When an ordered monolayer of the phosphonic acid C18H39O3P (R-PO(OH)2 → RPO3H* + ½ H2, R = octadecyl) on pristine W(110) (Γ = 4.72 molecules nm⁻², 1/cell) is calculated with rev-vdW-DF2 (remark: this kind of calculation missed its lab check), the monolayer thickness (top atom of the uncoated surface to top atom of the molecules, excluding H) is 22.3 Å.

When an ordered monolayer of the thiol C12H23F3S (R-SH → RS* + H*, R = 12,12,12-trifluorododecyl, H* on a surface anion) on bare rutile SnO2(110) (Γ = 2.33 molecules nm⁻², 1/cell) is calculated with rev-vdW-DF2 (remark: this kind of calculation missed its lab check; sensitive to the slab's thickness), the monolayer thickness (top atom of the uncoated surface to top atom of the molecules, excluding H) is 8.8 Å.

We ran rev-vdW-DF2 on an ordered monolayer of the phosphonic acid C8H19O3P (R-PO(OH)2 → RPO3H* + ½ H2, R = octyl) on bare Al(111) (4.15 molecules per nm², 2 per cell) (remark: this kind of calculation missed its lab check) and found that its monolayer thickness (top atom of the uncoated surface to top atom of the molecules, excluding H) is 10.9 Å.

We ran rev-vdW-DF2 on an ordered monolayer of the phosphonic acid C12H24F3O3P (R-PO(OH)2 → RPO3H* + ½ H2, R = 12,12,12-trifluorododecyl) on bare NiAl(110) surface (Γ = 2.89 molecules nm⁻², 1/cell) (remark: this kind of calculation missed its lab check) and found that its monolayer thickness (top atom of the uncoated surface to top atom of the molecules, excluding H) is 12.5 Å.

We ran rev-vdW-DF2 on an ordered monolayer of the alkyne C8H6 (Ge-H* + R-C≡CH → Ge-CH=CHR*, R = phenyl) on Ge(111) with every atop Ge site capped by one H atom (Γ = 3.61 molecules nm⁻², 2/cell) (remark: this kind of calculation missed its lab check) and found that its monolayer thickness (top atom of the uncoated surface to top atom of the molecules, excluding H) is 6.9 Å.

When an ordered monolayer of the alkyne C6H10 (C-H* + R-C≡CH → C-CH=CHR*, R = butyl) on diamond(111) with each outermost C atom bearing one H (Γ = 5.21 molecules nm⁻², 2/cell) is calculated with rev-vdW-DF2 (remark: this kind of calculation missed its lab check), the monolayer thickness (top atom of the uncoated surface to top atom of the molecules, excluding H) is 7.4 Å.

When an ordered monolayer of the thiol C12H23F3S (R-SH → RS* + H*, R = 12,12,12-trifluorododecyl, H* on a surface anion) on bare rutile TiO2(110) (2.61 molecules per nm², 1 per cell) is calculated with rev-vdW-DF2 (remark: this kind of calculation missed its lab check; sensitive to the slab's thickness), the monolayer thickness (top atom of the uncoated surface to top atom of the molecules, excluding H) is 9.2 Å.

We ran rev-vdW-DF2 on an ordered monolayer of the thiol C10H5F17S (R-SH → RS* + H*, R = 1H,1H,2H,2H-perfluorodecyl, H* on a surface anion) on bare AlN(10-10) (2.59 molecules per nm², 2 per cell) (remark: this kind of calculation missed its lab check; a packing with broken molecules is lower, so the layer may not last) and found that its monolayer thickness (top atom of the uncoated surface to top atom of the molecules, excluding H) is 11.0 Å.

When an ordered monolayer of the thiol C6H6S (R-SH → RS* + H*, R = phenyl, H* on a surface anion) on bare rutile GeO2(110) (Γ = 3.74 molecules nm⁻², 2/cell) is calculated with rev-vdW-DF2 (remark: this kind of calculation missed its lab check; sensitive to the slab's thickness), the monolayer thickness (top atom of the uncoated surface to top atom of the molecules, excluding H) is 4.6 Å.

We ran rev-vdW-DF2 on an ordered monolayer of the phosphonic acid C11H23O3P (R-PO(OH)2 → RPO3H* + ½ H2, R = undec-10-enyl) on bare TiN(100) surface (Γ = 4.48 molecules nm⁻², 2/cell) (remark: this kind of calculation missed its lab check) and found that its monolayer thickness (top atom of the uncoated surface to top atom of the molecules, excluding H) is 13.5 Å.

We ran rev-vdW-DF2 on an ordered monolayer of the thiol C12H26S (R-SH → RS* + ½ H2, R = dodecyl) on bare WC(0001), ending in W (Γ = 3.9 molecules nm⁻², 2/cell) (remark: this kind of calculation missed its lab check) and found that its monolayer thickness (top atom of the uncoated surface to top atom of the molecules, excluding H) is 12.9 Å.

When an ordered monolayer of the amine C18H39N (R-NH2 → RNH2*, R = octadecyl) on bare Cu(110) (3.72 molecules per nm², 1 per cell) is calculated with rev-vdW-DF2 (remark: this kind of calculation missed its lab check), the monolayer thickness (top atom of the uncoated surface to top atom of the molecules, excluding H) is 17.1 Å.

When an ordered monolayer of the carboxylic acid C12H24O3 (R-COOH → RCOO* + ½ H2, R = 11-hydroxyundecyl) on bare Pt(111) (3.75 molecules per nm², 1 per cell) is calculated with rev-vdW-DF2 (remark: this kind of calculation missed its lab check), the monolayer thickness (top atom of the uncoated surface to top atom of the molecules, excluding H) is 12.6 Å.

We ran rev-vdW-DF2 on an ordered monolayer of the thiol C8H18S (R-SH → RS* + H*, R = octyl, H* on a surface anion) on bare tetragonal SrTiO3(001), SrO-ended (Γ = 3.3 molecules nm⁻², 1/cell) (remark: this kind of calculation missed its lab check) and found that its monolayer thickness (top atom of the uncoated surface to top atom of the molecules, excluding H) is 8.5 Å.

When an ordered monolayer of the alcohol C8H18O (R-OH → RO* + H*, R = octyl, H* on a surface anion) on bare RuO2(110) surface (Γ = 3.4 molecules nm⁻², 2/cell) is calculated with rev-vdW-DF2 (remark: this kind of calculation missed its lab check; r2SCAN+rVV10's magnetism here may be an artefact; without spin, though the layer may be magnetic), the monolayer thickness (top atom of the uncoated surface to top atom of the molecules, excluding H) is 7.3 Å.